[a learned potential] amorphous germanium-arsenic-antimony-tellurium (11.5 at.% Ge, 24 at.% As, 13 at.% Sb and 51.5 at.% Te): density = 5.438 g cm⁻³, total atomic number density = 30.36 atoms/nm³, average coordination number = 2.812
[r²SCAN+rVV10] amorphous phosphorus-selenium (8 at.% P and 92 at.% Se) (remark: a learned potential made the glass): density = 4.050 g cm⁻³, tensile modulus = 11.9 GPa, average coordination number = 2.08, average nearest-neighbor bond length = 2.339 Å, energy of formation = 0.0774 eV atom⁻¹
[r²SCAN+rVV10] a-Zn26.9W8In2.8Sn2.4O59.9 (remark: a learned potential made the glass): density = 5.994 g cm⁻³, tensile modulus = 74.4 GPa, mean cation coordination number = 4.58, average nearest-neighbor bond length = 1.971 Å, energy of formation = -1.81 eV atom⁻¹
[r²SCAN] amorphous silicon-arsenic-selenium (11 at.% Si, 6 at.% As and 83 at.% Se) (remark: a learned potential made the glass): zero-frequency dielectric constant = 7.22
[r²SCAN with HSE06's shift] a-B14.4Y12.9Si10.6O62.1 (remark: a learned potential made the glass): theoretical Tauc gap = 6.63 eV, index of refraction at 633 nm = 1.698
[r²SCAN with HSE06's shift] a-Si30.4Y9.7Al2.1O16.2N41.6 (remark: a learned potential made the glass): theoretical Tauc gap = 4.44 eV, index of refraction at 633 nm = 2.019
[r²SCAN with HSE06's shift] a-B24.4Y15.6O60 (remark: a learned potential made the glass): theoretical Tauc gap = 6.45 eV, index of refraction at 633 nm = 1.740
[r²SCAN with HSE06's shift] a-Ti28.5Bi5.8O65.7 (remark: a learned potential made the glass): theoretical Tauc gap = 3.65 eV, index of refraction at 633 nm = 2.464
[r²SCAN+rVV10] a-Si30.5Ba1.7Zr1.7O66.1 (remark: a learned potential made the glass): density = 2.554 g cm⁻³, tensile modulus = 57.2 GPa, mean cation coordination number = 4.16, average nearest-neighbor bond length = 1.736 Å, energy of formation = -3.00 eV atom⁻¹
[r²SCAN with HSE06's shift] a-Si18.9Y14.7B8.4O29N29 (remark: a learned potential made the glass): theoretical Tauc gap = 4.21 eV, index of refraction at 633 nm = 1.981
[a learned potential] amorphous Mg41Al35Ta24 oxide: density = 4.747 g cm⁻³, total atomic number density = 82.93 atoms/nm³, mean cation coordination number = 5.013
[r²SCAN with HSE06's shift] amorphous Hf85Lu15 oxynitride with 50% N (remark: a learned potential made the glass): theoretical Tauc gap = 3.08 eV, index of refraction at 633 nm = 2.476
[r²SCAN with HSE06's shift] amorphous Sb60S30Te10 (remark: a learned potential made the glass; this method failed a lab check: Tauc gap, between like materials): theoretical Tauc gap = 0.594 eV
[r²SCAN+rVV10] amorphous Hf50Ta26Nb24 oxide (remark: a learned potential made the glass): density = 7.643 g cm⁻³, tensile modulus = 110 GPa, mean cation coordination number = 6.05, average nearest-neighbor bond length = 2.044 Å, energy of formation = -3.30 eV atom⁻¹
[r²SCAN+rVV10] amorphous Zr50Ti45Bi5 oxide (remark: a learned potential made the glass): density = 5.151 g cm⁻³, tensile modulus = 140 GPa, mean cation coordination number = 6.24, average nearest-neighbor bond length = 2.071 Å, energy of formation = -3.41 eV atom⁻¹
[r²SCAN with HSE06's shift] a-Zn17.1Ge11.4W5.3In4.2O62 (remark: a learned potential made the glass): theoretical Tauc gap = 3.62 eV, index of refraction at 633 nm = 1.945